DFT results

According to r²SCAN+rVV10, a surface O atom (bonded to 3 Al; 3.0 Å below the adsorbate-free surface's top heavy atom) beside reacted HI (split into I (with no bond to the surface) and H (on O)) on OH-terminated amorphous Al₂O₃ (7.2 OH nm⁻²) (0.90 nm⁻² coverage) (remark: one small patch, and a learned potential made the glass; the surface is metastable, as it has a lower form; other products may be lower) has a shortest O–Al bond of 1.75 angstrom and a d_max(O–Al) of 1.87 angstrom.